Ca6MnN5 (P63/mcm), (11-22) surface
functional: DFT (r2SCAN)
surface energy: 1.1 J/m2

ZnIn2SnP4 (I-42m), (211) face
functional: DFT (r2SCAN)
surface energy: 0.8 J/m2

Hg3BeSe4 (I-42m)
functional: HSE06 with spin-orbit coupling where it matters, averaged at 300 K, over all directions
mean hole mass in HSE06: 0.60 mₑ

alpha-AgSbS2 (Cc), no spin
functional: DFT (r2SCAN)
density: 5.38 g/cm³
cohesive energy: 3.04 eV/atom
experiment: AgSbS2 (miargyrite, Cc): density = 5.25 g/cm³ (directly measured)